{"compound": "rhombohedral K7LaIrTa7O24", "space_group": "R3m", "method": "r²SCANh", "theoretical VBM–CBM gap [eV]": 1.80}